Simulation summary

With HSE06 on r2SCAN geometries, we obtain for an O atom (bonded to 2 In, 1 Ga and 1 Zn; to 1 In, 1 Ga and 1 Zn without the defect; 2.95 Å from the defect) at an O vacancy holding one H (charge +1; as H on metal; the missing O was bonded to 1 In and 2 Ga; nearest metals Ga at 1.8 Å, Ga at 2.0 Å, In at 2.5 Å, In at 3.2 Å and Zn at 3.2 Å) in InGaZnO₄ quenched into the amorphous state at 270 K ps⁻¹ (remark: such values missed their lab check; a learned potential made the glass; includes a lasting rearrangement of the glass) a ¹⁷O quadrupole coupling constant (C_Q) of 3.78 MHz.